DFT results

Formula; Space group; Theory; Electronic density of states near the Fermi level (within about 0.2 eV) [states/eV per atom]
Ta2Co2SiGe; Pm, monoclinic; DFT-HSE06; 0.464